At the PBEsol on r2SCAN geometries level, W on Ru's site at the coherent twin boundary on (111) in Ru [Fm-3m] (remark: not checked against measurements; the reference site may not be converged) shows a segregation energy (on the site nearest the fault plane, negative if bound) of -0.027 eV and a segregation energy (on the lowest site near the fault, negative if bound) of -0.042 eV.

According to hybrid DFT (HSE06), a Ga dangling bond back-bonded to three N atoms near the interface of Si3N4 on the polar faces of Al0.25Ga0.75N (0.6 Å into the Al0.25Ga0.75N from interface 1, the metal face, (0001), of Al0.25Ga0.75N against Si3N4, total charge 0, reaction: Ga• + H2 → Ga-H + H) (remark: one path at one site in one model; the released atom ends up bonded, not free; an end point may not be fully relaxed; more than one step, with one saddle converged; not checked against measurements) has an energy of the transition state relative to the neutral dangling bond alone and H2 in the gas of 1.14 eV.

At the ωB97M-V//ωB97X-D3(BJ) level, the gas-phase dissociative ionization e⁻ + CrO2HEt → Cr(O)HEt⁺ (rearranged) + O + 2 e⁻ (remark: not checked against measurements; unsure, as CCSD(T) disagrees; the double hybrid and the other functionals disagree) shows a thermochemical threshold energy at 0 K of 10.99 eV.

At the ωB97M-V//ωB97X-D3(BJ) level, gaseous AsMe (name: methylarsenic) shows a change in the cation's energy on relaxing from the neutral's geometry of -0.08 eV and a change in the anion's energy on relaxing from the neutral's geometry of -0.04 eV.

According to r2SCAN + T-matrix and Boltzmann transport, yttrium on a lattice site in diamond cubic silicon (charge -1, Y relaxed off the site, no free-carrier scattering) (remark: this method missed its lab check on dopants that give free carriers; rough, as an atom is too loosely held to be harmonic) has a lattice thermal conductivity at 300 K (1e17 defects/cm³) of 161 W/(m K), a lattice thermal conductivity at 300 K (1e18 defects/cm³) of 146 W/(m K), a lattice thermal conductivity at 300 K (1e19 defects/cm³) of 103 W/(m K) and a lattice thermal conductivity at 300 K (1e20 defects/cm³) of 38.6 W/(m K).

At the r2SCAN+rVV10 level, tetragonal P42/nmc ZrO2 with Ti substituting 12.5% of the cations (clamped to the polar phase's (001) plane at +2% biaxial strain, in its own lowest orientation, one quasi-random Zr28Ti4O64 cell) (remark: the tetragonal cell is distorted, and is tetragonal only on average) shows a volume per cation site of 34.44 Å³ and a mean in-plane stress (positive if tensile) of 4.5 GPa.

At the DFT (r2SCAN) level, an O atom (bonded to 2 Ga and 1 Zn; to 2 Ga and 2 Zn without the defect; 2.65 Å from the defect) at an O vacancy holding one H (charge -1; as H on metal; the missing O was bonded to 2 In, 1 Ga and 1 Zn; nearest metals In at 1.3 Å, In at 2.1 Å, Ga at 2.3 Å, Zn at 2.7 Å and Ga at 3.4 Å) in amorphous InGaZnO4 (cooled at 3 K/ps) (remark: such values missed their lab check; a learned potential made the glass; metals trap two of the electrons, and in HSE06 such forms are almost never as stable as charge +1) shows a quadrupole coupling C_Q of ¹⁷O of 4.68 MHz and a field-gradient asymmetry η of 0.34.

According to hybrid DFT (HSE06), interstitial H next to interstitial N in monoclinic HfO2 [P21/c] (in its lowest form at each charge) (remark: not checked against measurements) has a transition level above valence band (+2/0) of 2.09 eV, a pressure coefficient of the transition level's height above the valence band (+2/0) of -8 meV/GPa and a pressure coefficient of the transition level's depth below the conduction band (+2/0) of 8 meV/GPa.

According to r2SCAN on r2SCAN+rVV10 geometries, intact adsorbed HNEtMe on amorphous Al2O3 with 7.2 OH per nm² (coverage 0.90 per nm²) (remark: one small patch, and a learned potential made the glass; the surface is metastable, as it has a lower form) has a shift of the vacuum level by the adsorbate (relative to the adsorbate-free surface) of -0.60 eV.

At the RPBE//r2SCAN+rVV10 level, the reaction N-H* + GaMe3 → N-GaMe2* + CH4 (first ligand exchange) on (0001) surface of β-Si3N4 covered by 6.0 NH2 and 6.0 NH per nm² (1.50 nm² cell) (remark: not checked against measurements) shows an adsorption energy before reaction (negative if bound) of -0.09 eV, a reaction energy (from the separated reactants to the separated products) of -0.48 eV, a reaction energy (from the separated reactants to the adsorbed products, before desorption) of -0.32 eV and a desorption energy of the gaseous product of -0.15 eV.

At the r2SCAN + Kubo-Greenwood on PBEsol geometries level, randomly distributed P_Cu substitutional defects in copper (Cu) [Fm-3m, #225] (2.9 per 100 lattice sites, atoms at rest, averaged over directions) (remark: not checked against measurements) shows a residual resistivity of 16.7 μΩ cm and a residual resistivity per defect concentration of 5.8 μΩ cm per % of sites.

According to PBE0-D3(BJ)/SMD//B3LYP-D4, the F⁻-assisted aqueous reaction Si(NHSiH3)2F-NHSiH3 + H2O (Si–N cleavage, silicon nitride cluster model) (3 further explicit waters, etchant at 1 mol/L, associative path) (remark: this method missed its lab check; the change with temperature is unreliable; ωB97M-V's Si-N barriers are far below those from measured etch rates) has a log10 of the Eyring rate per bond in s⁻¹ (80 °C, 1 mol/L of etchant) of 1.4.